r2SCAN gives an extra C atom in amorphous Al60Ti40 (in one cell, at the highest saddle of the easiest endless path, with nearby atoms Al 1.99, Ti 2.01, Ti 2.02, Al 2.03 Å away) (remark: a learned potential made the glass; no mode is imaginary here, as the unstable one also moves the host) a lowest of the three local vibrational mode (LVM) frequencies of C in the frozen host of 142 1/cm, a C local vibrational mode (LVM) frequency (middle of three, fixed host) of 557 1/cm and a wavenumber of the highest of three localised carbon modes in a rigid host of 642 1/cm.